Calculated properties

Task: estimate the r2SCAN meta-GGA result for trigonal NaSnIrH6 (sodium tin iridium hydride) (P3m1) (constrained to the NaPbIrH6 lattice).
Answer: mean nearest-neighbour (NN) spacing 1.850 Å and mean bond length between the Sn site and its 15 nearest neighbours 2.776 Å

Task: estimate the r2SCAN meta-GGA result for Ba4Pb2BiAsSb2 (Pm) (on the lattice of Ba4Hg2BiAsSb2).
Answer: mean nearest-neighbour (NN) spacing 3.091 Å and average Pb-site bond length (first coordination sphere) 3.232 Å

Task: estimate the r2SCAN meta-GGA result for rhombohedral MgGeO3 (R32) (constrained to the MgSiO3 lattice).
Answer: mean nearest-neighbour (NN) spacing 1.869 Å and mean bond length between the Ge site and its 6 nearest neighbours 1.868 Å

Q: What does r2SCAN meta-GGA give for monoclinic HgAg2Cl2Br2 (C2) (sheared by +2.25% between the [001] and [010] axes)?
A: The mean nearest-neighbour (NN) spacing is 2.577 Å, the shortest Br–X distance (X in the first shell) is 2.609 Å and the maximum first-shell bond length around bromine is 2.749 Å.

Task: estimate the rVV10 result for trigonal ZnSbP (P3m1) (constrained to the HgSbP lattice).
Answer: mean nearest-neighbour (NN) spacing 2.831 Å and mean bond length between the Zn site and its 12 nearest neighbours 3.685 Å

Task: estimate the r2SCAN meta-GGA result for monoclinic Ta4CO (C2/m) (constrained to the Ta4CN lattice).
Answer: mean nearest-neighbour (NN) spacing 2.169 Å and mean bond length between the O site and its 6 nearest neighbours 2.226 Å

Task: estimate the r2SCAN meta-GGA result for TaSb2 (P4/nmm) (on the lattice of HfSb2).
Answer: mean nearest-neighbour (NN) spacing 3.004 Å and mean bond length between the Ta site and its 9 nearest neighbours 3.060 Å

Task: estimate the r2SCAN meta-GGA result for Be2CuInTe4 (I-42m) (on the lattice of Be2CuGaTe4).
Answer: mean nearest-neighbour (NN) spacing 2.490 Å and mean bond length between the In site and its 4 nearest neighbours 2.739 Å

Q: What does HSE06 hybrid DFT give for AlB2N3 (P-4m2) (+1.5% biaxial strain in the (001) plane, other dimensions held)?
A: The mean nearest-neighbour (NN) spacing is 1.674 Å, the shortest Al–X distance (X in the first shell) is 1.823 Å and the maximum first-shell bond length around aluminum is 1.832 Å.

Q: What does r2SCAN meta-GGA give for Al3BP4 (Amm2) (on the lattice of Ga3BP4)?
A: The mean nearest-neighbour (NN) spacing is 2.175 Å and the mean bond length between the Al site and its 4 nearest neighbours is 2.329 Å.

Task: estimate the r2SCAN meta-GGA result for SnGe6C (P3m1) (+2.25% uniaxial strain along [0001], other dimensions held).
Answer: mean nearest-neighbour (NN) spacing 2.342 Å, shortest C–X distance (X in the first shell) 2.044 Å and maximum first-shell bond length around carbon 2.044 Å

Task: estimate the r2SCAN meta-GGA result for rhombohedral CdSiN2 (R-3m) (constrained to the CdCN2 lattice).
Answer: mean nearest-neighbour (NN) spacing 1.726 Å and mean bond length between the Si site and its 2 nearest neighbours 1.557 Å

Task: estimate the HSE06 hybrid DFT result for triclinic AlGa3Se6 (aluminum gallium selenide) (P1) (constrained to the AlGa3S6 lattice).
Answer: mean nearest-neighbour (NN) spacing 2.338 Å and average Se-site bond length (first coordination sphere) 2.379 Å

Task: estimate the r2SCAN meta-GGA result for Nb3B4 (Immm) (+3% shear strain between [010] and [001]).
Answer: mean nearest-neighbour (NN) spacing 2.061 Å, shortest B–X distance (X in the first shell) 1.809 Å and maximum first-shell bond length around boron 1.842 Å

Q: What does r2SCAN meta-GGA give for TiMo7 (P4/mmm) (-3% biaxial strain in the (001) plane, other dimensions held)?
A: The mean nearest-neighbour (NN) spacing is 2.671 Å, the shortest Mo–X distance (X in the first shell) is 2.670 Å and the maximum first-shell bond length around molybdenum is 2.675 Å.

Task: estimate the r2SCAN meta-GGA result for BaSn2O3 (C2/c) (+0.75% shear strain between [001] and [010]).
Answer: mean nearest-neighbour (NN) spacing 2.162 Å, shortest Ba–X distance (X in the first shell) 2.633 Å and maximum first-shell bond length around barium 2.707 Å

Task: estimate the HSE06 hybrid DFT result for monoclinic WAlO4 (tungsten aluminum oxide) (C2/m) ((001) plane strained biaxially by +2%, remaining dimensions unchanged).
Answer: mean nearest-neighbour (NN) spacing 1.923 Å, shortest O–X distance (X in the first shell) 1.915 Å and maximum first-shell bond length around oxygen 2.045 Å

Q: What does r2SCAN meta-GGA give for tetragonal Mn2OSe (I-42d) (constrained to the Cd2OSe lattice)?
A: The mean nearest-neighbour (NN) spacing is 2.309 Å and the mean bond length between the Mn site and its 2 nearest neighbours is 2.180 Å.

Q: What does r2SCAN meta-GGA give for Mg2SSe (R-3m) (+1% biaxial strain in the (0001) plane, other dimensions held)?
A: The mean nearest-neighbour (NN) spacing is 2.666 Å, the shortest Mg–X distance (X in the first shell) is 2.650 Å and the maximum first-shell bond length around magnesium is 2.716 Å.

Q: What does r2SCAN meta-GGA give for tetragonal Na2K2OSe (P4mm) ((100) plane strained biaxially by +1.6%, remaining dimensions unchanged)?
A: The mean nearest-neighbour (NN) spacing is 2.732 Å, the shortest Na–X distance (X in the first shell) is 2.496 Å and the maximum first-shell bond length around sodium is 2.530 Å.

Q: What does r2SCAN meta-GGA give for NiCu2 (P-3m1) (+2.25% uniaxial strain along [11-20], other dimensions held)?
A: The mean nearest-neighbour (NN) spacing is 2.489 Å, the shortest Ni–X distance (X in the first shell) is 2.489 Å and the maximum first-shell bond length around nickel is 2.549 Å.

Q: What does r2SCAN+rVV10 give for SnS2 (R-3m) (on the lattice of ZrS2)?
A: The mean nearest-neighbour (NN) spacing is 2.575 Å and the mean bond length between the Sn site and its 6 nearest neighbours is 2.575 Å.

Task: estimate the HSE06 hybrid DFT result for orthorhombic BaZnO2 (barium zinc oxide) (Cmcm) ((001) plane strained biaxially by -1.5%, remaining dimensions unchanged).
Answer: mean nearest-neighbour (NN) spacing 2.162 Å, shortest Ba–X distance (X in the first shell) 2.717 Å and maximum first-shell bond length around barium 2.719 Å

Task: estimate the r2SCAN meta-GGA result for orthorhombic intermetallic Ta3Mo (Cmcm) (constrained to the V3Mo lattice).
Answer: mean nearest-neighbour (NN) spacing 2.597 Å and average Ta-site bond length (first coordination sphere) 2.699 Å

Task: estimate the r2SCAN meta-GGA result for hexagonal intermetallic Mn5Fe (P-62m) (sheared by +1.12% between the [11-20] and [1-100] axes).
Answer: mean nearest-neighbour (NN) spacing 2.424 Å, shortest Fe–X distance (X in the first shell) 2.420 Å and maximum first-shell bond length around iron 2.469 Å

Q: What does r2SCAN meta-GGA give for ceria (CeO2) (Fm-3m) (+1.5% shear strain between [001] and [110])?
A: The mean nearest-neighbour (NN) spacing is 2.339 Å, the shortest Ce–X distance (X in the first shell) is 2.339 Å and the maximum first-shell bond length around cerium is 2.370 Å.

Q: What does r2SCAN meta-GGA give for AlYPd2 (P4/mmm) (on the lattice of MgYPd2)?
A: The mean nearest-neighbour (NN) spacing is 2.827 Å and the mean bond length between the Al site and its 8 nearest neighbours is 2.770 Å.

Task: estimate the r2SCAN meta-GGA result for TiIr2In (P4/mmm) (on the lattice of ScIr2In).
Answer: mean nearest-neighbour (NN) spacing 2.790 Å and mean bond length between the Ti site and its 12 nearest neighbours 2.882 Å

Task: estimate the r2SCAN meta-GGA result for cubic Ta3HfCN3 (Pm-3m) (constrained to the HfZr3CN3 lattice).
Answer: mean nearest-neighbour (NN) spacing 2.300 Å and mean bond length between the Ta site and its 6 nearest neighbours 2.300 Å

Task: estimate the r2SCAN meta-GGA result for rhombohedral intermetallic La4Mg3Ga (R-3m) (uniaxial ε_[1-100] = +3%, ε_⊥ = 0).
Answer: mean nearest-neighbour (NN) spacing 3.322 Å, shortest Mg–X distance (X in the first shell) 3.328 Å and maximum first-shell bond length around magnesium 4.076 Å

Task: estimate the r2SCAN meta-GGA result for trigonal Hg6S3Se2Te (P3m1) (constrained to the Cd6S3Se2Te lattice).
Answer: mean nearest-neighbour (NN) spacing 2.598 Å and mean bond length between the Hg site and its 4 nearest neighbours 2.635 Å

Task: estimate the r2SCAN meta-GGA result for orthorhombic Ca2GeSe4 (Ama2) (constrained to the Sr2GeSe4 lattice).
Answer: mean nearest-neighbour (NN) spacing 2.556 Å and mean bond length between the Ca site and its 8 nearest neighbours 3.300 Å